[rev-vdW-DF2] bare Co(0001), ordered monolayer of the alcohol C18H38O (R-OH → RO* + ½ H2, R = octadecyl), 4.76 molecules per nm², 1 per cell (remark: not checked against measurements; uncertain by about 0.2 μB): Δμ_spin of the ferromagnetic slab (coated − uncoated) = 0.1 μB per molecule
[PBEsol ΔSCF on r²SCAN geometries] orthorhombic Hf0.5Zr0.5O2 between TiN(111) electrodes, N atom (bonded to 3 Ti at 2.13 to 2.16 Å and 2 Zr at 2.17 to 2.28 Å; 2.9 Å from the defect's centre; 1.3 Å outside the electrode's outer plane that the polarization points towards) at F on O's site (1.1 Å outside the electrode's outer plane that the polarization points towards) in a stack (remark: atoms' shifts narrowly missed their lab check; one small model of the interface; includes a wider rearrangement of the stack; atoms move off their sites; the stack's own moments are left out): N 1s BE (vs. E_F, calibrated to one measured line) = 397.10 eV, ΔE_B(N 1s) relative to the electrode-interior average without the defect = -0.21 eV, N 1s initial-state shift with respect to the average binding energy in the electrode interior of the defect-free stack = -0.25 eV, N 1s BE shift due to core-hole screening, relative to the mean line inside the electrode with the defect absent = 0.04 eV
[HSE06 on r²SCAN geometries] amorphous In-Ga-Zn-O (In:Ga:Zn = 1:3:2), O atom (bonded to 2 Ga and 1 Zn; 3.21 Å from the defect) at interstitial H (charge -1; as H on metal; nearest metals Ga at 1.8 Å, Zn at 1.8 Å, Zn at 2.8 Å, In at 2.9 Å and Ga at 3.1 Å) (remark: such values missed their lab check; a learned potential made the glass; usually not the lowest form at this charge; the sign means little, as η is near 1): C_Q(¹⁷O) = 5.12 MHz
[r²SCAN on HSE06 geometries] wurtzite GaN (space group P63mc), As on N's site next to Mn on Ga's site, charge 0, spin 2, about C3v symmetry, nucleus: N with 4 Ga at 1.99 to 2.01 Å, 2.54 Å from the atom with the most spin: quadrupolar coupling constant C_Q for nitrogen-14 = 0.54 MHz, net unpaired spin inside the atomic Voronoi polyhedron = 0.019 electrons
[DD-PBE0 on r²SCAN geometries] an extra Co atom in amorphous SiOₓ with x = 1.5, charge 0, mean over cells (remark: not checked against measurements; the glass is a bond-switching model): E_m for migration 10 Å away from the lowest-energy site = 1.35 eV
[HSE06 hybrid DFT] wurtzite aluminum nitride, B–N defect pair (B_Al–N_i), charge 0, spin 1/2, about Cs symmetry, nucleus: Al with 4 N at 1.88 to 1.91 Å, 4.21 Å from the atom with the most spin, mean of 2 alike: ²⁷Al C_Q = 1.70 MHz, asymmetry parameter η = 0.45, net unpaired spin inside the atomic Voronoi polyhedron = 0.003 electrons, PAW-sphere p spin population of the atom = 0.001 electrons
[r2SCAN meta-GGA] excess Ta atom dissolved in fluorosilicate glass (SiOF) at 7% F, charge +1 e, most stable site in each amorphous cell, cell-averaged (remark: the glass is a bond-switching model): Bader partial charge of tantalum = 2.50 e, net spin magnetization = 0.0 μ_B
[RPBE on rescaled r²SCAN geometries] Ru2Al3 (space group No. 139), unsupported (001) film with a thickness of 1.43 nm, made, 10-atomic-layer slab, Al-terminated on both sides, unrelaxed spacing of 1.26 Å to the subsurface Ru layer: DOS at E_F = 0.215 states/(eV atom)
[HSE06 hybrid DFT] GaAlSb2 (space group No. 115), Ni at the Ga position, alloy with ordered site occupancies (remark: this method missed its lab check): highest stable charge state = 0.00 e
[r²SCAN+rVV10] isolated TiO2(101) slab of 6 cation layers cleaved from bulk anatase (I41/amd), 2×1 surface cell, unpassivated, 2 N substituting O plus 1 O vacancy per 39 Å² cell, dopants in the outermost cation layer (remark: not checked against measurements): E_sol (NH3 in, H2O out) = 2.580 eV per N, change in vacuum-level offset upon doping (face nearer the dopants minus far face) = -0.82 eV
[r2SCAN meta-GGA] non-crystalline In-Ga oxide of metal composition In:Ga = 3:1, O atom (bonded to 1 In and 2 Ga; 2.93 Å from the defect) at interstitial H (charge +1; as a hydroxyl; nearest metals Ga at 2.5 Å, In at 2.5 Å, Ga at 2.7 Å, In at 2.7 Å and Ga at 3.0 Å) (remark: such values missed their lab check; a learned potential made the glass; includes a lasting rearrangement of the glass): C_Q(¹⁷O) = 4.17 MHz, electric field gradient asymmetry parameter = 0.56
[r²SCAN+rVV10] an S vacancy with added Cl near the interface of amorphous Al2O3 on monolayer MoS2, 1.5 Å into the monolayer MoS2 from interface 1 (remark: one site in one model; not checked against measurements): binding energy of Cl relative to a free Cl atom (positive if bound), charge state 0 before and after binding = 3.35 eV, binding energy (positive if bound) relative to a free Cl atom, Fermi level at the VBM of monolayer MoS2 = 4.69 eV, binding energy relative to a free Cl atom, positive if bound, Fermi level at the gap center of 1L MoS2 = 3.83 eV
[r²SCAN+rVV10] CaF2 (111), reaction Ca(C2H5)* + F* + C2H6(g) → Ca(C2H5)2* + HF(g) at a top Ca atom (originally bonded to 7 F), surface unit cell of 1.52 nm² (remark: not checked against measurements): ligand uptake energy (negative = exothermic) = 3.35 eV
[rev-vdW-DF2] PtCl2(CO)2 adsorbed on Si-terminated PtSi(011) (axes b < a < c) precovered with 5.7 Cl per nm², 1.58 nm² cell (remark: this method missed its lab check on clean surfaces; a pose with a barely broken bond is lower; an adsorbed state may be short-lived; it may split as it lands; the clean surface was searched harder than the layer; it binds differently on the clean surface): ΔΔE_ads vs. clean surface (positive = weaker binding) = 1.34 eV
[HSE06 hybrid DFT] 4H-silicon carbide, Be–N defect pair (Be_Si–N_C), 4H polytype, charge 0, spin 1/2, on the hexagonal site of C and the hexagonal site of Si, about Cs symmetry, nucleus: N with 3 Si at 1.85 Å and 1 Be at 1.89 Å, part of the defect, 3.25 Å from the atom with the most spin: ¹⁴N A-tensor eigenvalue of smallest magnitude = -0.33 MHz, nitrogen-14 hyperfine interaction tensor eigenvalue with the middle absolute value = -0.41 MHz, A(¹⁴N) principal value (largest in magnitude) = 1.42 MHz, core-polarization contribution to the ¹⁴N isotropic hyperfine coupling constant = -0.47 MHz
[r2SCAN meta-GGA] amorphous In-Ga-Zn-O (In:Ga:Zn = 3:1:2), Zn atom (bonded to 4 O; 2.83 Å from the defect) at an O vacancy holding one H (charge -1; as H on metal; the missing O was bonded to 3 In; nearest metals In at 1.9 Å, In at 2.2 Å, In at 2.2 Å, Zn at 3.5 Å and Zn at 3.5 Å) (remark: such values missed their lab check; a learned potential made the glass; it may ionize in a larger cell; metals trap two of the electrons, and in HSE06 such forms are almost never as stable as charge +1; includes a lasting rearrangement of the glass): ⁶⁷Zn NQCC (C_Q) = -18.9 MHz, electric field gradient asymmetry parameter = 0.87